DFT results

Zr3SiO8 (I-42m) by BSE on r²SCAN => O K-edge linear dichroism 0.56 Mb, BSE depth of the lowest-energy O K-edge XAS peak below the CBM 1.0 eV
HfCuCd2 (I4/mmm) by the bands' velocities (r²SCAN, with PBEsol's spin-orbit correction) => unscreened plasma frequency (r2SCAN, spin-orbit corrected where applicable) 4.31 eV
B1 magnesium monoxide by DFT (r2SCAN) => formation energy from the elements -2.97 eV/atom; vs expt.: formation enthalpy -601.7 kJ/mol (periclase, 298 K, coarse crystals)
LaMo5O8 (P2_1/c) by DFT (r2SCAN) (remark: the magnetic order is undecided) => total magnetic moment per atom 0.00 Bohr magnetons per atom
Fe5Al6 (I4/mmm) by DFT (r2SCAN) => density ρ 5.42 g/cm3, formation energy ΔE_cp relative to the most competing phases 53 meV atom⁻¹, cohesive energy E_c 4.28 eV/atom, N(E_F) 0.36 per eV per atom
ScHf3Si4 (Pm) by DFT (r2SCAN) => ħω_p (r²SCAN) 3.10 eV, line resistivity at 8 nm linewidth and 300 K (square cross-section, r2SCAN) 57.4 μΩ cm, ρ_ph(77 K) from Ziman's resistivity formula 4.00 μΩ cm, Drude relaxation time at room temperature (r2SCAN) 15.4 fs, phonon-limited temperature coefficient of resistivity α (r2SCAN, 300 K) 0.395 % per K, resistivity ratio of the least conductive to the most conductive direction at the r2SCAN level 1.43
Mg2RuSi (P6_3/mmc), spin-orbit: if heavy by DFT (r2SCAN) => electrical resistivity of a square nanowire 8 nm wide at room temperature (r2SCAN, with any SOC correction) 40.4 μΩ cm
K2CaP2O6 (C2/m) by hybrid DFT (HSE06) => calculated E_gap 6.58 eV
Sr5Si2Bi (I4/mcm) by r²SCAN+rVV10 => formation energy from the elements -0.73 eV/atom
VS (P63/mmc) by DFT (r2SCAN) => site magnetic moment (max.) 2.22 Bohr magnetons, saturation magnetization 0.00 T, ferromagnetic stabilization energy relative to the lowest competing magnetic order -352 meV per magnetic atom
Ca6MgAg2 (Immm) by DFT (r2SCAN) => bulk modulus B 26 GPa
Y2CoIn8 (P4/mmm), (101) surface plane by DFT (r2SCAN) => surface energy 0.93 J m-2
ordered ZnSe0.2S0.8 (I-4) by hybrid DFT (HSE06) => calculated direct band gap 3.06 eV, density ρ 4.31 g/cm3, formation energy ΔE_cp relative to the most competing phases 5 meV atom⁻¹
Li3Mg4Zn2 (P-3m1) by Meep, on r²SCAN => wire-grid extinction ratio (ER) at λ = 365 nm 24.7 dB, wire-grid polarizer transmittance at 365 nm 78 %
CuNi4S8 (F-43m), (100) surface plane by DFT (r2SCAN) => surface energy 0.42 J m-2
Y2AuGe (Amm2) by DFT (r2SCAN) => formation energy from the elements -0.99 eV/atom